Calculations on the aqueous conversion of [VCl(OH)(H2O)4]⁺ (octahedral, triplet) to [VCl(OH)(H2O)3]⁺ (trigonal bipyramidal, triplet) (any H2O consumed or released counted as liquid water) with LC-ωPBE-D3(BJ)/SMD//B3LYP-D4 with no outer waters (remark: not checked against measurements) yield a standard free energy change ΔG° at 25 °C of 19.0 kJ mol⁻¹.

With r²SCAN+rVV10//rev-vdW-DF2, we obtain for SiBr3CH3* → SiBr3* + CH3* on Si-terminated tetragonal WSi2(112) (remark: the same calculation in rev-vdW-DF2 missed its lab check) an E_TS − E_IS, with the adsorbed reactant as initial state of 1.70 eV and a transition-state energy referenced to the vapor-phase reactant of 1.16 eV.

Calculations on the first intermediate in the aqueous cleavage of the Si-Si bond of SiH3-SiH3 (a cluster model of silicon) by water (helped by ethylenediamine) (3 further explicit waters, etchant at 1 mol/L, associative path; at this point: adduct) with B3LYP-D4/C-PCM yield a Si–Si distance to the leaving group of 2.355 Å, an internuclear separation R(Si–O) of the new bond of 1.904 Å and an angle of the new bond relative to the bond to the leaving group of 95 degrees.

Calculations on the reaction 3 Rh(CH2CHCH2)3(g) + 8 SiH2I2(g) → Rh3Si4(s) + 4 SiI4(g) + 9 CH3CHCH2(g) + 7/2 H2(g) with optB88-vdW//rev-vdW-DF2 (remark: this method missed its lab check, putting depositions too far uphill) yield an electronic energy of reaction of -10.93 eV, a Gibbs free energy of reaction at 200 °C and 1 bar partial pressure of each gas of -14.26 eV, a Gibbs free energy of reaction at 300 °C and 1 bar partial pressure of each gas of -15.03 eV and a Gibbs free energy of reaction at 400 °C and 1 bar partial pressure of each gas of -15.79 eV.

Calculations on a parallel bilayer of SnS2 in AbC CaB stacking (stacking listed bottom to top, anions in uppercase) with rev-vdW-DF2 (remark: not checked against measurements; sensitive to the choice of valence shells) yield a stacking energy relative to AbC AbC of 83.07 meV per unit cell and a perpendicular distance between facing atomic planes of neighbouring layers of 3.682 Å.

With r²SCAN-D4//ωB97X-D3(BJ), we obtain for electron-impact ion-pair formation from gas-phase SiFClI giving SiFI⁺ and Cl⁻ (remark: not checked against measurements) a thermochemical reaction threshold ΔE(0 K) of 8.78 eV.

Calculations on w-GaN (film orientation (0001), biaxial strain +3%, switching path: uniform, via layered hexagonal) with PBEsol (remark: the same calculation in r2SCAN+rVV10 missed its lab check; real films switch at far lower fields) yield an intrinsic coercive field from the maximum slope of the switching path, forward of 33.3 MV/cm and an ideal coercive field from the steepest point of the switching energy profile, backward of 33.3 MV/cm.

Calculations on a B atom (bonded to 4 H and B; one of 2 alike) of intact adsorbed B2H6 on bare m-HfO2(-111) surface (coverage 0.76 × 10¹⁴ cm⁻²) with HSE06 ΔSCF on r²SCAN+rVV10 geometries (remark: not checked against measurements; at best metastable, as a reacted form is lower) yield a B 1s XPS chemical shift referenced to the B atom bonded to B and 4 H in the free B2H6 molecule of -0.71 eV.

With PBEsol on r²SCAN geometries, we obtain for interstitial O (3.5 Å into the electrode from the electrode's outer plane; nearest its centre are O at 0.0 Å, W at 2.0 Å and W at 2.0 Å) in a stack of monoclinic HfO2(010) between W(110) electrodes with 5.6 more O per nm² (remark: atoms' shifts narrowly missed their lab check; one small model of the interface) an initial-state W 4f binding energy shift due to the defect, for a single atom 3.3 Å from the defect centre of -0.01 eV, a change in W 4f binding energy on introducing the defect (initial-state model, 3-atom average at 3.4 Å from the defect centre) of 0.01 eV, a mean initial-state W 4f core-level shift (CLS) in binding energy due to the defect for 3 atoms at 3.7 Å from its centre (lower in value of 2 inequivalent sets there) of -0.01 eV, a defect-induced chemical shift of the tungsten 4f binding energy (initial state, one atom, higher-valued of 2 environments at 3.7 Å from the defect centre) of 0.04 eV and a change in W 4f binding energy on introducing the defect (initial-state model, 2-atom average at 3.8 Å from the defect centre) of 0.00 eV.

With r²SCAN+rVV10, we obtain for In(acac)3 adsorbed on hydroxylated α-Al2O3(0001), with 15.3 bridging OH per nm² (coverage 0.73 per nm², intact) a net Bader charge of the adsorbate of -0.07 e and an adsorption-induced change in vacuum level, ΔE_vac of -0.17 eV.

With r²SCAN+rVV10, we obtain for the reaction HfCp(NMe2)3 → C11H22HfN3* + H* (by C-H scission; HfCp(NMe2)3 = (cyclopentadienyl)tris(dimethylamido)hafnium) at a full inhibitor layer of 1,2,4-triazole (bound by triazole → C2H3N3*; 3.8 per nm²), less one molecule per cell, on clean Ru(0001) (1.57 nm² periodic slab model) a reacting C-H distance at the transition state of 1.61 Å, a reacting H-Ru distance at the transition state of 1.73 Å and a reacting C-Ru distance at the transition state of 2.40 Å.

With r²SCAN + a Boltzmann size-effect model, we obtain for A15 Mo3Si ((111) single crystal, in-plane transport perpendicular to [10-1], fully diffuse surface scattering (p = 0)) (remark: not checked against measurements; its bulk resistivity comes from a calculation that missed its lab check) a resistivity of a 5 nm wide square wire at 295 K of 30.9 micro-ohm cm, a resistivity of a 10 nm wide square wire at 295 K of 21.7 micro-ohm cm and a resistivity of a 20 nm wide square wire at 295 K of 17.1 micro-ohm cm.

Calculations on one HF molecule in borophosphosilicate glass (BPSG) with 3 B and 2 P atoms per 14 Si atoms (Si28B6P4O75 cell) (bottleneck in one glass cell, saddle-point geometry, ring composition 8 Si + 2 B + 10 O, center-to-nearest-atom distance 2.28 Å in the unperturbed host, shortest contact r(H···O) = 1.49 Å) with r²SCAN+rVV10 (remark: the glass is a bond-switching model; for the intact gas, which may also react with the glass) yield a maximum guest harmonic frequency in the frozen-host approximation of 3240 cm-1, a 2nd highest guest harmonic frequency in the frozen-host approximation of 1040 cm-1, a harmonic wavenumber ν̃ of the 3rd highest guest mode in a rigid glass matrix of 720 cm-1, a rigid-host harmonic frequency ω of guest mode 4 (in descending order of frequency) of 320 cm-1 and a rigid-host harmonic frequency ω of guest mode 5 (in descending order of frequency) of 260 cm-1.

With B2GP-PLYP-D3(BJ)//ωB97X-D3(BJ), we obtain for the gas-phase dissociative electron attachment e⁻ + Ti(MeCp)Cl3 → Ti(MeCp)Cl2⁻ + Cl (remark: not checked against measurements) a thermochemical reaction threshold ΔE(0 K) of 2.62 eV.

With HSE06, we obtain for diffusion of the P_Si-Va_Si complex in 4H-SiC (path: the lowest for long-range travel within one plane, charge +1) (remark: a change of spin could lower the barrier; not checked against measurements) a migration barrier E_m of 6.28 eV.

With LAK on r²SCAN geometries, we obtain for an O atom (bonded to 3 In and 1 Ga; 2.98 Å from the defect) at interstitial H (charge -1; as H on metal; nearest metals Zn at 1.6 Å, In at 2.1 Å, Zn at 2.8 Å, In at 3.0 Å and Ga at 3.3 Å) in amorphous InGaZnO4 (remark: such values missed their lab check; a learned potential made the glass; usually not the lowest form at this charge) a C_Q(¹⁷O) of 3.38 MHz.

Calculations on H_i defect in amorphous In-Ga-Zn oxide, cation ratio In:Ga:Zn = 1:4:1 (average over samples) with r²SCAN (remark: a learned potential made the glass; not checked against measurements; the RPA puts such levels lower in energy; some of its traps are shallow in r2SCAN, and may ionise in a larger cell) yield an energy of the conduction band minimum relative to the (+1/-1) transition level, between each charge state's most favourable site of -0.50 eV.

Calculations on the ionizing electron–molecule collision e + Ir(OH) → OH + Ir⁺ + 2e in the gas phase with CCSD(T)//ωB97X-D3(BJ) (remark: not checked against measurements; a ground state's spin is unsure) yield a thermochemical reaction threshold ΔE(0 K) of 12.02 eV.

With PBEsol, we obtain for randomly placed Si vacancies in NiSi2 (Fm-3m) (2.9 per 100 lattice sites, or 4% of the Si sites) a typical spacing from one nickel atom to the closest other nickel atom of 3.73 Å, a typical separation of Ni from its nearest Si neighbour of 2.30 Å and a typical spacing from one silicon atom to the closest other silicon atom of 2.66 Å.

With harmonic transition-state theory on rev-vdW-DF2, we obtain for the reaction Mo((CH3)3CN)2(C2H5)Cl* → Mo((CH3)3CN)2Cl* + C2H5* on Mo(110) (remark: this method missed its lab check on barriers; an earlier saddle may be higher) a log10 k_b (s⁻¹ per site, unit coverages) at 300 °C of 6.9.

Calculations on S at the fcc Cu Σ9 (114)[1-10] symmetric tilt GB (solute on the Cu site 1.0 Å away from the interface plane, boundary area of 1.08 nm² per solute atom) with r²SCAN (remark: this method missed its lab check) yield a ΔE_seg (bulk Cu substitutional reference, negative = exothermic segregation) of -0.36 eV.

With r²SCAN, we obtain for the Va_O–Va_Zr pair in tetragonal ZrSiO4 (No. 141) (charge state -2) an average Bader charge of 2 O atoms 3.3 Å from the defect center of -1.49 e, a Bader charge on a single Si atom at 3.3 Å from the defect centre of 3.19 e, an average Bader charge of 3 O atoms 3.4 Å from the defect center of -1.47 e, a Bader charge on a single Si atom at 3.5 Å from the defect centre of 3.16 e, a Bader charge on a single O atom at 3.5 Å from the defect centre of -1.53 e and an average Bader charge of 2 Zr atoms 3.6 Å from the defect center of 2.73 e.

With r²SCAN on r²SCAN+rVV10 geometries, we obtain for an N atom (in C6H19GaHfN3O2; bonded to 2 C and Hf; one of 3 alike) of the adsorbed product of the step Ga-O-H* + Hf(NMe2)4 → Ga-O-Hf(NMe2)3* + HNMe2 (earlier: GaMe3 binds at O-H and loses Me as CH4, then H2O replaces the grafted group's Me with OH, releasing CH4 (twice)) on α-cristobalite SiO2(101) with 4.9 Q³ silanols/nm² (coverage 0.61 × 10¹⁴ cm⁻²) (remark: the product may have lower forms) a ground-state Bader charge of N of -1.31 e, a Bader charge of N with the core hole (hole charge included) of -1.20 e, a core-hole-induced increase in the adsorbate's Bader electron count (overestimates CT) of 0.07 and an initial-state N 1s CLS range over like atoms (max − min) of 0.21 eV.

Calculations on the gas-phase reaction B(NEt2)3 + H2S → B(NEt2)2(SH) + HNEt2 with transition-state theory on r²SCAN-D4//PBE0-D3(BJ) (remark: not checked against measurements; the barrier from the reactants' complex may be much higher) yield a log10 k_eff (s⁻¹) per molecule at 100 Pa co-reactant pressure and 200 °C of -5.7, a log10 k_eff (s⁻¹) per molecule at 100 Pa co-reactant pressure and 300 °C of -4.3 and a log10 k_eff (s⁻¹) per molecule at 100 Pa co-reactant pressure and 400 °C of -3.2.